{"compound": "ruthenium iridium antimonide (RuIrSb2)", "space_group": "P21/m, No. 11", "method": "r2SCAN+rVV10", "net magnetic moment [μB per atom]": 0.00}
{"compound": "TlAuCl4", "space_group": "I41/a", "method": "hybrid DFT (HSE06)", "calculated least direct gap [eV]": 2.48}
{"compound": "PtBrCl2", "space_group": "C2/m, No. 12", "method": "r2SCAN+rVV10", "density [g/cm³]": 5.88, "energy above competing phases [meV/atom]": 73, "cohesive energy [eV/atom]": 3.02}
{"compound": "bismuth cadmium telluride (Bi4CdTe7)", "space_group": "P-3m1, No. 164", "method": "HSE06 with spin-orbit coupling", "excess of the least direct gap over the band gap by HSE06 with spin-orbit coupling [eV]": 0.00, "narrowing of HSE06's band gap by spin-orbit coupling [eV]": 0.82}
{"compound": "Sc-Au compound Sc2Au", "space_group": "Pnma, No. 62", "method": "DFT-PBEsol", "density [g/cm³]": 7.68, "states at Fermi level [per eV per atom]": 0.80}
{"compound": "Y2Te5O13", "space_group": "P-1, No. 2", "method": "r2SCAN+rVV10", "static dielectric constant": 13.4}
{"compound": "ErOBr", "space_group": "P4/nmm, No. 129", "method": "r2SCAN+rVV10", "remark": "4f levels left out", "calculated band gap [eV]": 4.85}
{"compound": "Mg2NCl", "space_group": "R-3m", "method": "time-dependent LDA", "main peak of electron energy loss by TDDFT [eV]": 19.1}
{"compound": "Mg-Ni compound Mg2Ni", "space_group": "I4/mcm, No. 140", "method": "DFT (r2SCAN)", "formation energy [eV per atom]": -0.12, "expt.": "Mg2Ni (P6222): formation enthalpy = -51.9 kJ/mol"}
{"compound": "2H-lead iodide", "space_group": "P-3m1, No. 164", "system": "carriers: electrons", "method": "PBEsol, with HSE06's band energies", "acoustic phonons' share of the electrons' resistance, to the nearest 5% [%]": 5, "electrons' density-of-states mass on HSE06's bands [mₑ]": 0.44}
{"compound": "lanthanum nickel chloride (La3NiCl3)", "space_group": "Pm-3m, No. 221", "method": "r2SCAN+rVV10", "volume [Å³ per atom]": 28.5}
{"compound": "SrVO3F", "space_group": "Pnma, No. 62", "method": "DFT (r2SCAN)", "calculated least direct gap [eV]": 3.26}